[r2SCAN+U shifted to the HSE06 gap] rhombohedral CoHfF6 (R-3): static refractive index n(0) = 1.48, high-frequency dielectric constant ε∞ = 2.19, 589 nm refractive index = 1.49, long-wavelength Δn = 0.002, birefringence Δn at 589 nm = 0.002, constringence = 75
[r2SCAN+U+rVV10 shifted to the HSE06 gap] monoclinic CsMgVI6 (C2): static refractive index n(0) = 1.98, high-frequency dielectric constant ε∞ = 3.90, 589 nm refractive index = 2.08, long-wavelength Δn = 0.070, birefringence Δn at 589 nm = 0.582, direct optical absorption onset E_onset at 1 μm⁻¹ = 1.97 eV
[r2SCAN shifted to the HSE06 gap] monoclinic Cs3NaTc2O8 (C2/m): static refractive index n(0) = 1.85, high-frequency dielectric constant ε∞ = 3.44, 589 nm refractive index = 1.70, long-wavelength Δn = 0.042, birefringence Δn at 589 nm = 0.433, direct optical absorption onset E_onset at 1 μm⁻¹ = 1.86 eV
[r2SCAN+U+rVV10 shifted to the HSE06 gap] orthorhombic ZnCoCl4 (C222_1): static refractive index n(0) = 1.76, high-frequency dielectric constant ε∞ = 3.08, 589 nm refractive index = 1.79, long-wavelength Δn = 0.018, birefringence Δn at 589 nm = 0.018, constringence = 37